DFT results

crystal & symmetry & system & functional & remark & highest phonon wavenumber at q = 0 (without LO–TO splitting) [1/cm] \\
\hline
As$_{3}$Ga$_{2}$In$_{4}$P$_{3}$ & Cm & - & MACE-MPA-0 (machine-learned potential) & without LO-TO splitting & 334 \\
Al$_{2}$GaInN$_{4}$ & P$\bar{4}$2m & under 7.5 GPa & DFT-PBE & without LO-TO splitting & 686 \\
Ge$_{2}$HfO$_{6}$Ti & Amm2 & - & DFT-PBEsol & without LO-TO splitting & 758 \\
CuAu-ordered Ga2SbAs & P-4m2 & - & DFT-PBEsol & without LO-TO splitting & 240 \\
BaS$_{3}$Sn & P6$_{3}$/mmc & - & revPBE & without LO-TO splitting & 321 \\
O$_{6}$SnSr$_{2}$Zr & Pmm2 & - & rigid-ion Morse (force field) & doubtful; without LO-TO splitting & 918 \\
zirconium monophosphide & Fm$\bar{3}$m & under 5 GPa & PET-OMAD-S (machine-learned potential) & without LO-TO splitting & 353 \\
In2GaAlSe6 & P-6m2 & - & PBEsol+D3(BJ)-ATM & without LO-TO splitting & 368 \\
InAlGa2As2Bi2 & Pm & - & DFT (LDA) & without LO-TO splitting & 340 \\
Al$_{4}$C$_{2}$Sn & R3m & - & PET-MAD-S 1.6 (machine-learned potential) & without LO-TO splitting & 813 \\
Y2Sc2InN5 & R3m & - & PET-OMAD-S (machine-learned potential) & without LO-TO splitting & 604 \\
Al$_{6}$NbTi & P4/mmm & - & DFT-PBEsol & without LO-TO splitting & 357 \\